compound & case & method & remark & energy relative to the polar Pca21 film [meV per formula unit] \\
\hline
titanium-doped HfO2, antipolar orthorhombic phase (Pbca), dopant concentration 6.25% of cation sites & Hf30Ti2O64 SQS supercell, one configuration, matched to the polar phase's (001) plane at +1% biaxial strain, own lowest-energy orientation & DFT-LDA & not checked against measurements & -19.9 \\